formula & symmetry & method & remark & highest optical phonon frequency at Γ [cm-1] \\
\hline
Ba$_{2}$Mn$_{2}$O$_{5}$ (barium manganese oxide) & No. 55 & r2SCAN+U & without LO-TO splitting & 608 \\
Zr-Ni-Al compound ZrNi$_{2}$Al$_{5}$ & No. 139 & r2SCAN & without LO-TO splitting & 366 \\
SrPdV$_{2}$O$_{8}$ (strontium palladium vanadium oxide) & No. 164 & r2SCAN & has imaginary modes; without LO-TO splitting & 964 \\
W$_{2}$MoSe$_{4}$S$_{2}$ & No. 156 & r2SCAN+rVV10 & without LO-TO splitting & 425 \\
BiMg$_{2}$O$_{2}$(AsO$_{4}$) & No. 63 & r2SCAN & has imaginary modes; without LO-TO splitting & 942 \\
CaGd2O4 & Fd-3m & r2SCAN & without LO-TO splitting & 542 \\
MnV$_{2}$Se$_{4}$S$_{2}$ & No. 160 & r2SCAN+rVV10 & without LO-TO splitting & 357 \\
CsDySiS4 & P212121 & r2SCAN+rVV10 & without LO-TO splitting & 572 \\
LiNbO3-type LiOsO3 & R3c & r2SCAN & without LO-TO splitting & 778 \\
orthorhombic NaBF$_{4}$ & - & r2SCAN & without LO-TO splitting & 1106 \\
TeSO$_{5}$ & No. 2 & r2SCAN+rVV10 & without LO-TO splitting & 1311 \\
Mo$_{2}$TeSe$_{3}$ & No. 156 & r2SCAN+rVV10 & without LO-TO splitting & 348 \\